Calculated properties

Crystal	Case	Functional	Remark	Result
Zr adatom on suspended graphene containing a divacancy (DV)	at the saddle point for penetration through the sheet	r²SCAN+rVV10	-	distance from the sheet's mid-plane 0.00 Å; Bader charge of Zr 2.24 e; Hirshfeld moment of Zr 0.00 μB; net spin moment 0 μB; shortest Zr-C distance 2.09 Å; deformation energy of the sheet 4.54 eV
bare copper(111)	H2O adsorbed on a full inhibitor layer of butylphosphonic acid (bound by BuPO3H2 → PC4H10O3* + ½ H2; 5.4 per nm²), simulation cell cross-section 1.48 nm²	r²SCAN+rVV10	this method missed its lab check on layers' densities and losses; includes a rearrangement of the surface	molecular adsorption energy (negative if bound) -0.20 eV